[r²SCAN+rVV10] RuO4 in C2/c, at 4 GPa: harmonic average of the effective mass of holes over crystal directions = 1.674 m₀
[r2SCAN] SnSiGe₂ in P3m1, no. 156 (remark: doubtful: it includes the strain energy of another functional's geometry): enthalpy of formation = 0.10 eV atom⁻¹